First-principles data

Within r²SCAN, tau-B6Co21Zr2 is found to have a reflectance at 450 nm of 52 %, a reflectance at 550 nm of 58 %, a reflectance at 633 nm of 58 % and a reflectance at 650 nm of 57 %.
In4Ir2Mg (R-3m, #166) was studied in r²SCAN, where its reflectance at 450 nm equals 57 %, its reflectance at 550 nm equals 57 %, its reflectance at 633 nm equals 62 % and its reflectance at 650 nm equals 63 %.
Within r²SCAN, Al5CaPdRh (Imm2, #44) is found to have a reflectance at 450 nm of 53 %, a reflectance at 550 nm of 56 %, a reflectance at 633 nm of 61 % and a reflectance at 650 nm of 61 %.
Within r²SCAN, AuLa2Pd4Sn3 (P-4m2, #115) is found to have a reflectance at 450 nm of 38 %, a reflectance at 550 nm of 51 %, a reflectance at 633 nm of 52 % and a reflectance at 650 nm of 53 %.
Rh4ZnGe2 (P4/mmm) was studied in r²SCAN, where its reflectance at 450 nm equals 46 %, its reflectance at 550 nm equals 47 %, its reflectance at 633 nm equals 50 % and its reflectance at 650 nm equals 51 %.
Within r²SCAN, AgAu2Zr (Pmmn, #59) is found to have a reflectance at 450 nm of 47 %, a reflectance at 550 nm of 56 %, a reflectance at 633 nm of 54 % and a reflectance at 650 nm of 55 %.
Within r²SCAN, GeNi4P3Y2 (P4mm, #99) is found to have a reflectance at 450 nm of 42 %, a reflectance at 550 nm of 44 %, a reflectance at 633 nm of 47 % and a reflectance at 650 nm of 49 %.
CoGaMg (Pmmm, #47) was studied in r²SCAN, where its reflectance at 450 nm equals 44 %, its reflectance at 550 nm equals 53 %, its reflectance at 633 nm equals 57 % and its reflectance at 650 nm equals 57 %.
Within r²SCAN, Au3Cu3Zn (P6_3/m, #176) is found to have a reflectance at 450 nm of 62 %, a reflectance at 550 nm of 72 %, a reflectance at 633 nm of 79 % and a reflectance at 650 nm of 80 %.
GaN2SZr4 (P-6m2, #187) was studied in r²SCAN, where its reflectance at 450 nm equals 53 %, its reflectance at 550 nm equals 54 %, its reflectance at 633 nm equals 54 % and its reflectance at 650 nm equals 54 %.
Within r2SCAN+rVV10, La4Se3 (R-3m, #166) is found to have a reflectance at 450 nm of 28 %, a reflectance at 550 nm of 25 %, a reflectance at 633 nm of 40 % and a reflectance at 650 nm of 42 %.
GaV7 (I4/mmm, #139) was studied in r²SCAN, where its reflectance at 450 nm equals 49 %, its reflectance at 550 nm equals 51 %, its reflectance at 633 nm equals 56 % and its reflectance at 650 nm equals 57 %.
Within r²SCAN, Ag2GaLa (Amm2, #38) is found to have a reflectance at 450 nm of 53 %, a reflectance at 550 nm of 62 %, a reflectance at 633 nm of 60 % and a reflectance at 650 nm of 59 %.
In4MgRh5 (P4/mmm, #123) was studied in r²SCAN, where its reflectance at 450 nm equals 48 %, its reflectance at 550 nm equals 51 %, its reflectance at 633 nm equals 53 % and its reflectance at 650 nm equals 54 %.
TmBe13 (Fm-3c) was studied in r²SCAN, where its reflectance at 450 nm equals 44 %, its reflectance at 550 nm equals 49 %, its reflectance at 633 nm equals 48 % and its reflectance at 650 nm equals 48 %.
GaMnPSr (P4/nmm, #129) was studied in r2SCAN+rVV10, where its reflectance at 450 nm equals 37 %, its reflectance at 550 nm equals 37 %, its reflectance at 633 nm equals 50 % and its reflectance at 650 nm equals 53 %.
Ge4YZr (Amm2, #38) was studied in r²SCAN, where its reflectance at 450 nm equals 52 %, its reflectance at 550 nm equals 52 %, its reflectance at 633 nm equals 55 % and its reflectance at 650 nm equals 56 %.
Ag4CaPd2 (I4/mmm, #139) was studied in r²SCAN, where its reflectance at 450 nm equals 48 %, its reflectance at 550 nm equals 56 %, its reflectance at 633 nm equals 63 % and its reflectance at 650 nm equals 64 %.
Within r²SCAN, InPt5Sc4 (P4/mmm, #123) is found to have a reflectance at 450 nm of 27 %, a reflectance at 550 nm of 53 %, a reflectance at 633 nm of 61 % and a reflectance at 650 nm of 62 %.
Within r²SCAN, La2MgAl (Fm-3m) is found to have a reflectance at 450 nm of 66 %, a reflectance at 550 nm of 58 %, a reflectance at 633 nm of 60 % and a reflectance at 650 nm of 60 %.
Within r²SCAN, AgIn7La2 (P4mm, #99) is found to have a reflectance at 450 nm of 62 %, a reflectance at 550 nm of 63 %, a reflectance at 633 nm of 62 % and a reflectance at 650 nm of 62 %.
Within r²SCAN, Ga2Pt4Zn5 (P2/m, #10) is found to have a reflectance at 450 nm of 48 %, a reflectance at 550 nm of 52 %, a reflectance at 633 nm of 58 % and a reflectance at 650 nm of 59 %.
Mg3Ag4Al (R-3m) was studied in r²SCAN, where its reflectance at 450 nm equals 77 %, its reflectance at 550 nm equals 65 %, its reflectance at 633 nm equals 58 % and its reflectance at 650 nm equals 57 %.
Within r²SCAN, Eu3Ga8 (Immm, #71) is found to have a reflectance at 450 nm of 52 %, a reflectance at 550 nm of 54 %, a reflectance at 633 nm of 54 % and a reflectance at 650 nm of 54 %.